Computed values

Co$_{3}$Ir$_{2}$Si$_{5}$ [No. 12]
functional: r²SCAN
theoretical band-gap energy: 0.00 eV

B-Ta$_{2}$O$_{5}$ [No. 15]
functional: r²SCAN
theoretical band-gap energy: 3.61 eV
lab value: Ta2O5 (phase not stated): band gap = 4.0 eV

hcp Al [No. 194], +0.8% uniaxial strain along [0001]
functional: HSE12s
electronic DOS in a window of about ±0.2 eV centered on the Fermi energy: 0.364 states/eV per atom
Fermi velocity averaged over the Fermi surface: 16.66 10⁵ m/s

Ti$_{4}$Ru$_{2}$NiAl$_{9}$ [No. 99], +3% uniaxial strain along [001]
functional: r²SCAN
atomic volume: 14.9 Å^3/atom

alpha-Mg$_{2}$V$_{2}$O$_{7}$ [No. 14], -3% uniaxial strain along [010]
functional: r2SCAN+D3(BJ)-ATM
E(ε) − E(0): 4.792 meV per atom
uniaxial normal stress (compression negative): -4.356 GPa

Ba$_{2}$Zn$_{2}$Se$_{3}$S [No. 12]
functional: GGA-PBEsol
theoretical band-gap energy: 1.80 eV

Pb$_{2}$La$_{2}$ZnW$_{2}$O$_{12}$ [No. 148]
functional: HSE
atomic volume: 13.2 Å^3/atom

CuAu2Sb [Pmmm]
functional: HSE
theoretical band-gap energy: 0.00 eV